* GeS, free-standing 2D crystal: DFT-r2SCAN (remark: doubtful) conduction-band effective mass 0.58 m₀
* ordered In0.375Al0.625N [P3m1], +0.75% shear, axes [1-100] and [0001]: PBE0@PBE calculated band gap Eg 2.1 eV
* InBr3 [P-3m1], at p = 12 GPa: DFT-PBEsol calculated band gap Eg 0.0 eV
* PtPdS4, free-standing 2D crystal: DFT-PBE (remark: doubtful) direction-averaged hole mass mh (harmonic mean) 0.900 m₀
* MgCdZn2O4 [P3m1], uniaxial strain ∥ [1-100]: -2%: DFT-PBEsol conduction-band effective mass 0.14 m₀
* Ta2NbAl9 [Fmmm]: DFT-PBE longest Ta–X distance (X = first-shell neighbor) 2.889 Å
* CoBr2, sheet, +3% biaxial strain in its plane: SevenNet-l3i5 (machine-learned potential) strain energy Es 11.69 meV per atom, average in-plane stress (tensile positive) 1.492 N/m
* Sn7Si5 [C2]: DFT-r2SCAN atomic volume 28 Å³ per atom
* SbGaPAs [Pm]: PET-MAD-S 1.6 (machine-learned potential) wavenumber of the lowest-lying optical phonon at the Brillouin zone centre (negative if imaginary) 30.17 cm-1
* TaAg3 [Pm-3m], +3% uniaxial strain along [111], other dimensions held: PET-OMat-S (machine-learned potential) strain energy Es 8.104 meV per atom, longitudinal stress in uniaxial tension (+) or compression (−) 4.440 GPa
* Y2HfSiO7 [Cm], uniaxial strain ∥ [001]: +0.5%: DFT (LDA) strain energy Es 0.078 meV per atom, longitudinal stress in uniaxial tension (+) or compression (−) 0.470 GPa
* B2 AlRh [Pm-3m]: DFT (LDA) compression modulus 225 GPa
* ZrSi2 [Fddd]: DFT-PBE average DOS within approximately ±0.2 eV of the Fermi level 0.335 states/eV per atom
* Cu2H2OS [Pm], -1.6% biaxial strain in the (001) plane: DFT-PBE (remark: doubtful: the gap is so narrow that the bands may be crossed or inverted) calculated band gap Eg 0.0 eV
* PtSn2Nb2S10 [Cm], +3% shear, axes [001] and [010]: PBE+D3(BJ) (remark: doubtful: the cells may differ in a second way, such as a distortion that only some of them made, so their differences needn't come from the stated change) average nearest-neighbor distance ⟨dNN⟩ 2.415 Å, longest S–X distance (X = first-shell neighbor) 2.754 Å
* Hf2TiN3 [P-3m1], -4.5% (0001) biaxial strain: DFT-PBEsol strain component in the direction normal to (0001) 4.017 %
* TaVS5 [Amm2]: DFT-PBE density ρ 3.869 g/cm³, average nearest-neighbor distance ⟨dNN⟩ 2.337 Å, lattice parameter a 4.671 Å, cell length b 4.738 Å, lattice parameter c 15.21 Å, mean distance d_avg of the 6 nearest atoms from the V site 2.367 Å
* InAl2BN4 [P3m1]: DFT (LDA) (remark: doubtful: it includes the strain energy of another functional's geometry) E_form -0.9 eV per atom
* MgAl [R-3m]: DFT-r2SCAN average DOS within approximately ±0.2 eV of the Fermi level 0.399 states/eV per atom
* Mg5ZnO6 [P31m], at p = 15 GPa: DFT-PBE calculated Eg (direct) 3.576 eV
* CuInSi [I4mm]: DFT (LDA) (remark: doubtful) average DOS within approximately ±0.2 eV of the Fermi level 0.433 states/eV per atom, average vF 10.23 10⁵ m/s
* AlBiO3 [R-3], +2.4% biaxial strain in the (0001) plane: PBE+D3(BJ) (remark: without LO-TO splitting) top zone-centre optical mode 675 cm-1
* ordered Ta0.375Nb0.625N [P3m1], -2.4% (0001) biaxial strain: DFT-r2SCAN atomic volume 10 Å³ per atom
* GaAl3As4 [Pmm2]: DFT-r2SCAN calculated band gap Eg 0.0 eV; vs experimental value: Ga0.25Al0.75As (alloy, F-43m): band gap 2.0 eV (300 K, indirect, Schottky barrier photoresponse)
* Y2ScAlN4 [Pmm2]: DFT-PBE atomic volume 15 Å³ per atom
* V2RuCoSi2 [R-3m], -1.5% biaxial strain in the (0001) plane: DFT-PBEsol strain component in the direction normal to (0001) 1.763 %
* ordered W0.25Mo0.75S2 [Pmm2], (010) biaxial strain, ε∥ = +2%, ε⊥ = 0: optB86b-vdW calculated Eg (direct) 1.209 eV
* ScInAl2O6 [R3], -2% (0001) biaxial strain: PET-OMAD-S (machine-learned potential) strain energy Es 11.78 meV per atom, avg. in-plane stress (+ = tension) -9.693 GPa
* InGa3Se3S [P3m1], at p = 4 GPa: r2SCAN+rVV10 (remark: without LO-TO splitting) top zone-centre optical mode 340 cm-1
* Sc2BiSbSe4Te2, free-standing 2D crystal, both in-plane lattice constants changed by -2%: DFT-HSE06 calculated Eg (direct) 1.825 eV
* YCr3Co4O12 [Im-3]: PBE+U E_form -1.9 eV per atom
* Li7Cu2N3 [R-3m]: DFT-PBE wavenumber of the lowest-lying optical phonon at the Brillouin zone centre (negative if imaginary) -161.5 cm-1